{"compound": "surface reaction SiFN(CH3)2_ads → SiN(CH3)2_ads + F_ads on Ti5Si3(0001), Si/Ti termination", "method": "rev-vdW-DF2", "remark": "the program warned about an electronic state; the barrier may be too low, as DFT didn't follow the whole path", "Si-F separation at the saddle point for the dissociating bond [Å]": 2.46, "ν_imag of the transition state (magnitude, slab frozen) [cm^-1]": 115, "transition-state net Bader charge of the adsorbate [e]": -1.07, "ΔE_ZPE‡ for the forward reaction [eV]": -0.02}